First-principles data

1. a 6-atom In cluster on β-Si3N4(10-10) with 4.5 NH2 and 4.5 NH per nm², lowest form found, unreacted with the surface: HSE06+D3(BJ)//r2SCAN+rVV10 (remark: the same calculation in r2SCAN+rVV10 missed its lab check) binding energy per atom against isolated adatoms (positive if bound) 0.79 eV, binding energy per atom against free atoms (positive if bound) 1.85 eV, energy to split into adsorbed clusters of 4 and 2 atoms 1.09 eV